Computed values

Al (100) (Fm$\bar{3}$m)/ZnAl$_2$O$_4$ (110) (Fd$\bar{3}$m) interface, fit 4
functional: r2SCAN+rVV10 with HSE06 band edges
remark: this method failed a lab check: a barrier's change between two metals on one substrate
electron barrier height: 1.89 eV
hole barrier height: 4.15 eV